ordered Ta0.5Nb0.5C (space group P4/mmm) | DFT (PBEsol) | DOS near EF (about ±0.2 eV) 0.335 states/eV per atom | average Fermi velocity 8.674 10⁵ m/s | modulus of rigidity (Hill average) 242.7 GPa | E_VRH 586.1 GPa | elastic constant C11 638.2 GPa | elastic constant C12 249.8 GPa
BiGe2Sb3Te8 (space group Cm), two-dimensional structure, thickness 1 layer | r2SCAN+rVV10 (remark: doubtful: it includes the strain energy of another functional's geometry) | formation energy -0.08 eV/atom